First-principles data

Formula  Space group  System  Theory  Remark  Result
beta-beryllium nitride  -  -  LDA  -  lowest optical phonon at the zone centre (negative if imaginary) 231.9 cm⁻¹
LuH<sub>2</sub>I  R-3m, #166  -  r2SCAN+D3(BJ)  doubtful  lowest optical phonon at the zone centre (negative if imaginary) 38.22 cm⁻¹
Be<sub>2</sub>MgP<sub>2</sub>  P-3m1, #164  -  PBEsol  -  lowest optical phonon at the zone centre (negative if imaginary) 161.3 cm⁻¹; mean lattice thermal conductivity at 300 K 15.09 W/(m K); lattice thermal conductivity across the c axis at 300 K 16.32 W/(m K); lattice thermal conductivity along the c axis at 300 K 12.63 W/(m K); mean lattice thermal conductivity at 300 K with a single isotope of each element 15.52 W/(m K)
SnNb<sub>2</sub>SSe<sub>5</sub>  P3m1, #156  -  r2SCAN+D3(BJ)  -  lowest optical phonon at the zone centre (negative if imaginary) 21.19 cm⁻¹
V2Fe  P-3m1  at 2.5 GPa  MACE-MPA-0 (machine-learned potential)  -  lowest optical phonon at the zone centre (negative if imaginary) 193.0 cm⁻¹
Pt<sub>2</sub>YSi<sub>2</sub>  I4/mmm, #139  -  PET-OMat-S (machine-learned potential)  -  lowest optical phonon at the zone centre (negative if imaginary) 49.36 cm⁻¹
SnSiO<sub>4</sub>  P-42<sub>1</sub>m, #113  -  PBEsol  -  lowest optical phonon at the zone centre (negative if imaginary) 146.1 cm⁻¹
Ca2PF  Pmmn  +3% biaxial strain in the (001) plane  r²SCAN  -  lowest optical phonon at the zone centre (negative if imaginary) 88.66 cm⁻¹